DFT results

BSE on r2SCAN gives tungsten(IV) chloride (space group C2/m) a linear dichroism of the Cl K edge of 0.28 Mb and a depth of the Cl K edge's first peak under the conduction band by the Bethe-Salpeter equation of 1.7 eV.
BSE on r2SCAN gives BeLi4Cl6 (space group Cc) a linear dichroism of the Cl K edge of 0.13 Mb and a depth of the Cl K edge's first peak under the conduction band by the Bethe-Salpeter equation of -0.2 eV.
BSE on r2SCAN gives Sb3O4Cl (space group P2/c) a linear dichroism of the Cl K edge of 0.14 Mb and a depth of the Cl K edge's first peak under the conduction band by the Bethe-Salpeter equation of 0.2 eV.
BSE on r2SCAN gives elemental chlorine (space group Cmce) a linear dichroism of the Cl K edge of 1.04 Mb and a depth of the Cl K edge's first peak under the conduction band by the Bethe-Salpeter equation of 4.0 eV.
BSE on r2SCAN predicts that cubic potassium chlorate(VII) has a linear dichroism of the Cl K edge of 0.00 Mb and a depth of the Cl K edge's first peak under the conduction band by the Bethe-Salpeter equation of 4.1 eV.
BSE on r2SCAN gives antimony(V) chloride (space group P6_3/mmc) a linear dichroism of the Cl K edge of 0.34 Mb and a depth of the Cl K edge's first peak under the conduction band by the Bethe-Salpeter equation of 2.4 eV.
BSE on r2SCAN gives NdBi2O4Cl (space group P4/mmm) a linear dichroism of the Cl K edge of 0.10 Mb and a depth of the Cl K edge's first peak under the conduction band by the Bethe-Salpeter equation of -2.9 eV.
BSE on r2SCAN predicts that HCl (space group Cmc21) has a linear dichroism of the Cl K edge of 0.46 Mb and a depth of the Cl K edge's first peak under the conduction band by the Bethe-Salpeter equation of 4.6 eV.